Mo native oxide (a-MoO3 model, OH density 4.1 nm⁻²) versus a-SiO2 (OH density 4.1 nm⁻²), initial uptake of RuO4 with no inhibitor, under 10 Pa of precursor | transition-state theory on rev-vdW-DF2//r2SCAN+rVV10 (no better than guessing on published processes) (remark: this method missed its lab check on sticking probabilities; first steps on ideal surfaces, not a film's selectivity; one patch of a glass that a learned potential made; the limits are for a further step that takes 1 s or no time; the slab has a lower form; this approach missed its lab check on selectivity; uptake on oxidised Mo is rough) | lower limit of the base-10 logarithm of the rate of uptake on oxidised Mo relative to that on SiO2 at 150 °C -10.6 | lower limit of the base-10 logarithm of the rate of uptake on oxidised Mo relative to that on SiO2 at 250 °C -10.8 | lower limit of the base-10 logarithm of the rate of uptake on oxidised Mo relative to that on SiO2 at 350 °C -10.9 | upper bound of the log10 uptake-rate ratio of oxidised Mo to SiO2 at 150 °C 14.8 | upper bound of the log10 uptake-rate ratio of oxidised Mo to SiO2 at 250 °C 14.6 | upper bound of the log10 uptake-rate ratio of oxidised Mo to SiO2 at 350 °C 14.5